With MS2, we obtain for η-TiNi3 a C33 of 413 GPa, a C44 of 97.8 GPa and a C66 of 117 GPa.
Measurements on MgSiO3 (R-3) find a C33 of 382 GPa (ilmenite structure, 298 K), a C44 of 106 GPa (ilmenite structure, 298 K) and a C66 of 152 GPa (ilmenite, single crystal). Calculations on akimotoite (magnesium metasilicate) with RPBE yield a C33 of 316 GPa, a C44 of 83.6 GPa and a C66 of 133 GPa.
In experiments on InSe (R3m), the formation enthalpy is -118 kJ/mol (rhombohedral, 298 K). Calculations on γ-indium monoselenide in R3m with DFT (LDA) yield an E_form of -0.48 eV/atom.
With PBE0, we obtain for sperrylite (platinum diarsenide) a C33 of 355 GPa, a C44 of 86.4 GPa and a C66 of 86.4 GPa.